First-principles data

1. Pb2HgO2Cl2 (C2/m), (110) surface plane, thickness t = 7.3 Å: PBEsol ionization potential 6.77 eV
2. AgZnGaTe3 (Cm), (010) surface plane, thickness t = 10.8 Å: mTASK ionization potential 5.21 eV
3. InAlS3, sheet: SCAN ionization potential 7.23 eV
4. Rb2AgNbS4, (010) film, approximately 14 Å thick, with Te on the outermost S sites: PBEsol ionization potential 4.84 eV
5. Ti2GeO6 (P42/mnm), (001) surface plane, thickness t = 17.6 Å: HISS ionization potential 7.51 eV
6. CuCoS2 (R-3m), (11-20) surface plane, thickness t = 8.3 Å: HISS ionization potential 6.48 eV
7. Mg2ZnO3, (001) film, slab thickness ca. 13 Å, Miller indices {100} in the underlying cubic lattice, Cd substitution at the outermost Zn positions: HSE06 ionization potential 3.63 eV
8. KInTe2 (I4/mcm), (100) surface plane, thickness t = 17.1 Å: r2SCAN ionization potential 5.63 eV
9. Al2BPAs2 (P3m1), (11-20) surface, 9.4 Å film: HSE06 ionization potential 5.36 eV
10. PdNiTe (Pnma), (010) surface plane, thickness t = 3.7 Å: HSE06 ionization potential 4.94 eV
11. Li2H6PtO6 (P-3), sheet, 2 monolayers: LDA ionization potential 4.55 eV
12. Li2O (P42/mnm), (100) surface, 10.7 Å film: LDA ionization potential 3.52 eV
13. CsScS2 (P63/mmc), (11-20) surface plane, thickness t = 7.7 Å: SOGGA ionization potential 4.06 eV
14. In3GaPAs3 (P3m1), (11-20) surface, 6.3 Å film: PBEsol ionization potential 5.30 eV
15. SrS3 (strontium trisulfide), (100) film, approximately 13 Å thick, with Te on the outermost S sites: vdW-DF-cx ionization potential 5.22 eV
16. SrPbSe2 (R-3m), (11-20) surface plane, thickness t = 4.4 Å: PBEsol ionization potential 4.72 eV
17. Ga2Si2O7 (C2/m), (110) surface plane, thickness t = 9.7 Å: r2SCAN+D4 ionization potential 8.25 eV
18. PtTe2 (platinum ditelluride) (P63mc), sheet, 1L nanosheet: r2SCAN+rVV10 ionization potential 4.92 eV
19. AgBO2 (silver metaborate) (I-42d), (110) surface plane, thickness t = 14.8 Å: PBEsol ionization potential 5.83 eV
20. YAgS2 (P-421m), (001) surface plane, thickness t = 12.2 Å: PBEsol ionization potential 5.48 eV
21. Rb2KAt3 (P-3m1), (11-20) surface plane, thickness t = 5.2 Å: rev-vdW-DF2 ionization potential 5.32 eV
22. CaPS3, neutral P vacancy in a sheet, 40-atom cell: HSE06 (remark: doubtful) ionization potential 4.99 eV
23. ordered Si0.5Ge0.5 (Fmmm), (001) surface plane, 14.6-Å-thick slab passivated with hydrogen: PBEsol ionization potential 4.25 eV
24. Pb4SnSSe4 (C2/m), (110) surface, 8.1 Å film: MS-PBEl ionization potential 4.62 eV